DFT results

Compound	Space group	Functional	Remark	Computed E_gap [eV]	measured
GaCr4S8	F-43m, #216	r2SCAN meta-GGA	-	0.0	-
NaHgF3	Pnma, #62	HSE06 hybrid DFT	-	2.9	-
BeAl2SiN4	I-42m	TASK	-	4.8	-
Tb2SeS	R-3m	r2SCAN meta-GGA	4f levels left out	0.0	-
aluminum arsenite	Pnma, #62	G0W0 with spin-orbit coupling	-	5.7	-
MgPdAl	Pnma	r2SCAN+rVV10	-	0.0	-
Zn3Mo2O9	P2_1/m, #11	an optimally tuned hybrid with spin-orbit coupling	-	5.4	-
La3Pd2In3	P-62m	r2SCAN meta-GGA	-	0.0	-
Y7Pt2Se2	Imm2, #44	r2SCAN+rVV10	-	0.0	-
Ca2PtO4	Cmmm, #65	HSE06 hybrid DFT	-	3.1	-
Cd3In2S6	R3, #146	HSE06 hybrid DFT	-	2.3	-
SrCd2O3	Immm	HSE06 hybrid DFT	-	1.4	-
GeSeS	P2_1/c, #14	HSE06 hybrid DFT	-	2.7	-
beta-silicon nitride	-	an optimally tuned hybrid	-	6.8	Si3N4 (amorphous): band gap 5.0 eV (298 K)
CuPtSbS3	P212121	DD-r2SCANH with spin-orbit coupling	-	0.9	-
MgCdTe2	R3m, #160	r2SCAN meta-GGA	-	1.8	-